Compound, Space group, System, Theory, Remark, Result
ordered Hf0.5Zr0.5O2, P2_1, "H-for-O substitution, ordered alloy, Wyckoff position 2a, neighbors: 2 Zr + 1 Hf + 1 O, mean distance 2.21 Å", r2SCAN meta-GGA, -, unpaired-spin count for q = +1 0.0; unpaired-spin count for q = 0 1; unpaired-spin count for q = -1 0.0; μ_H in the PAW sphere at defect charge state q = 0 0.00 μ_B
gaseous AlH2Br, -, name: bromodihydridoaluminium, ωB97M-V//ωB97X-D3(BJ), -, contribution of bromine 4p atomic orbitals to the molecular orbital that loses an electron on vertical ionization 71 %; contribution of hydrogen 1s atomic orbitals to the molecular orbital that loses an electron on vertical ionization 26 %; RMS radius of the orbital vacated by vertical ionization 1.9 angstrom
N_O in amorphous In-Ga-Zn-O (In:Ga:Zn = 2:1:1), -, "on a host O site, original nearest neighbours Ga (1.83 Å), Ga (1.88 Å) and In (2.12 Å)", HSE06 hybrid DFT, "a learned potential made the glass; not checked against measurements, and a related check on crystals missed; a single hole may be bound too weakly; one site in one model", (+/0) thermodynamic transition level below the conduction band edge 0.52 eV; (0/−) thermodynamic transition level below the conduction band edge 0.78 eV; (+/0) thermodynamic transition level above the valence band edge 1.78 eV; (0/−) thermodynamic transition level above the valence band edge 1.52 eV
amorphous InGaZnO_x (In/Ga/Zn molar ratio 1/1/2), -, "O atom (neighbours Zn at 1.84 Å (which has 3 O), Zn at 1.95 Å (4 O), Zn at 2.16 Å (5 O), In at 2.21 Å (6 O)), pristine structure from quench run 1, 1 eV line broadening, absolute energy scale set by the measured peak of ZnO", r2SCAN with half a core hole, such values missed their lab check; a learned potential made the glass, oxygen K-edge XAS onset (0.25 Mb cross-section threshold) 531.88 eV; center of gravity of the O K-edge absorption from 528 to 548 eV 538.99 eV; position of the 1st of 4 absorption peaks at the O K edge 533.8 eV; absorption peak position E_peak at the O K edge (peak 2 of 4) 537.8 eV; O K-edge photoabsorption peak location (no. 3 of 4) 539.8 eV; oxygen K-edge absorption peak energy (4th of 4 peaks) 545.6 eV
β-silicon nitride, -, "C–B defect pair (C(N)–B(Si)), charge -1, spin 1/2, on the N site with 3 Si at a mean 1.73 Å, about Cs symmetry, nucleus: N with 1 B at 1.62 Å and 2 Si at 1.71 to 1.72 Å, 2.65 Å from the atom with the most spin, mean of 2 alike", DD-PBE0 on HSE06 geometries, -, a_iso(¹⁴N) 7.53 MHz; axial part b of the ¹⁴N hyperfine interaction (A∥ = a_iso + 2b) 1.15 MHz; ¹⁴N nuclear quadrupole coupling constant -2.52 MHz; net unpaired spin inside the atomic Voronoi polyhedron 0.020 electrons
an isolated pair of neutral Al and Bi atoms, -, "lowest electronic state found, relative to the separate atoms", scalar-relativistic CCSD(T), not checked against measurements, interatomic potential at 0.5 Å 1619.6 eV; interatomic potential at 0.6 Å 920.0 eV; interatomic potential at 0.7 Å 560.3 eV; interatomic potential at 0.8 Å 348.9 eV; interatomic potential at 0.9 Å 217.9 eV
InGaZnO4 (amorphous), -, "Zn atom (bonded to 4 O at 1.92 to 2.00 Å), melt-quench model no. 8, without defects", r2SCAN with semicore states, such values missed their lab check; a learned potential made the glass, C_Q(⁶⁷Zn) -15.6 MHz
monoclinic ZrO2, P21/c, "Cl on O's site next to interstitial H, charge +2, at a 3-fold site of O, C1 symmetry, local vibrational mode: the 2nd highest of 2, a bend or wag of H across its bond to O", r2SCAN meta-GGA, -, "harmonic frequency ω 894 cm⁻¹; ω_harm (¹⁶O→¹⁸O, one O at 0.97 Å from defect H) 891 cm⁻¹"
substitutional Rh on the Ir site in amorphous Ir45Ta55, -, mean of the per-site values, RPBE on r2SCAN geometries, not checked against measurements; a learned potential made the glass; only 2 sites gave a value, E_sub (vs. bulk Rh and bulk Ir) 0.12 eV
gaseous Hf(SiMe3)(OMe)2, -, name: dimethoxo(trimethylsilyl)hafnium, ωB97M-V//ωB97X-D3(BJ), not checked against measurements, electron affinity (adiabatic) 0.41 eV
bare (111)-oriented iridium surface, -, "surface Ir atom (bonded to 9 Ir, and to 2 C of the adsorbate; 0.1 Å above the adsorbate-free surface's top heavy atom; one of 2 alike) beside intact adsorbed aniline, 0.98 nm⁻² coverage", r2SCAN+rVV10, -, smallest bonded Ir–Ir distance 2.66 angstrom; longest Ir–Ir bond length 2.87 angstrom; shortest Ir(surface)–C(adsorbate) bond length 2.18 angstrom; largest Ir(surface)–C(adsorbate) bond distance 2.19 angstrom
AlN (aluminum nitride), -, "H–vacancy defect pair (H(i)–V(N)), charge -1, spin 1/2, about C1 symmetry, nucleus: Al with 3 N at 1.90 to 1.92 Å, with the most spin", HSE06 hybrid DFT, the isotropic part lacks core polarization, principal ²⁷Al hyperfine coupling of smallest magnitude 236 MHz; principal ²⁷Al hyperfine coupling of second-largest magnitude 239 MHz; largest-magnitude principal value of the ²⁷Al hyperfine tensor 290 MHz
TaC (tantalum carbide), Fm-3m, O at a vacancy trap on the C sublattice, PBEsol on rescaled r2SCAN geometries, not checked against measurements, log₁₀ cv for 50% O trapping at 100 °C (cv in vacancies per host atom) -66.3; log₁₀ cv for 50% O trapping at 400 °C (cv in vacancies per host atom) -36.9; log₁₀ cv for 50% O trapping at 800 °C (cv in vacancies per host atom) -23.3
a-Al2O3 functionalized with OH at 7.2 groups/nm², -, "Si atom (in CH3Cl2Si; bonded to C and 2 Cl, and to O of the surface) of reacted SiMeCl3 (split into CH3Cl2Si (on O) and Cl (with no bond to the surface)), 0.90 nm⁻² coverage", HSE06 ΔSCF on r2SCAN+rVV10 geometries, "its lab check passed, but had no case like this; one small patch, and a learned potential made the glass; the surface is metastable, as it has a lower form; other products may be lower", Si 2p3/2 XPS peak position on a binding-energy scale zeroed at the adsorbate-free surface's vacuum level and calibrated with one measured line 107.68 eV
gas-phase reaction GaMe2(CH2Ph) → GaMe2 + CH2Ph, -, -, PBE0-D3(BJ), -, "r(Ga-C), leaving ligand, reactant geometry 1.989 angstrom; total Wiberg-Mayer bond order to the leaving ligand 0.78; inverse compliance constant of the breaking bond 206 N/m; q_Bader(leaving ligand) in the reactant -0.46 e; De (frozen fragment geometries) 314 kJ/mol"
[TiF(OH)(H2O)4]2+ in water, -, "octahedrally coordinated, singlet spin state", ωB97M-V/SMD//B3LYP-D4 with 12 explicit outer waters, a structure keeps a stray imaginary mode, summed IAO partial charge of the outer waters 0.84 e